First-principles data

Al substituting for Ge in SrZrGe2O7 (C2) (1 in 6) was studied in HSE06, where its calculated width of the largest electronic gap close to E<sub>F</sub> equals 3.779 eV, its calculated ε(lowest unoccupied) − ε(highest occupied) equals 2.100 eV, its total spin moment per cell equals 1 μB and its highest spin magnetic moment among all atomic sites equals 0.761 μB.
Within HISS, the (101) CoCaF<sub>4</sub> surface (I4<sub>1</sub>/a) (d<sub>slab</sub> = 9.4 Å) is found to have a VBM depth below vacuum of 7.3 eV.
Within r2SCAN, tin replacing aluminum (Sn<sub>Al</sub>) in AlZnCu<sub>2</sub>Se<sub>4</sub> (I-42m) (1 out of 4) is found to have an energy of substitution of 1.2 eV.
Ba5Ca (P-62m) was studied in PBEsol, where its bulk elastic modulus equals 9 GPa.